DFT results

compound	space group	functional	remark	E_form [eV/atom]
Ba2SiS4	Ama2	HSE06	doubtful: it includes the strain energy of another functional's geometry	-1.76
AlAsIn4N2Sb2	Cm, No. 8	r2SCAN	-	-0.11
CGe4Si3	Pm, No. 6	PBEsol	-	0.29
HfInIrMg	F-43m, No. 216	TM	-	-0.47